formula & symmetry & system & theory & phonon frequency at 50% of cumulative κ$_{lat}$ (grain size 100 nm) [1/cm] & phonon frequency at 90% of cumulative κ$_{lat}$ (grain size 100 nm) [1/cm] \\
\hline
O4 Pd1 Se1 & C2/c, No. 15 & temperature: 300 K & r²SCAN & 67 & 216 \\
Ru4 Si3 & Pnma, No. 62 & temperature: 300 K & r²SCAN & 81 & 199 \\
Ag1 Cu2 P1 Se4 & I$\bar{4}$2m, No. 121 & temperature: 300 K & r²SCAN & 41 & 105 \\
Mn2VSe4 & C2/m & at 600 K & r²SCAN & 59 & 138 \\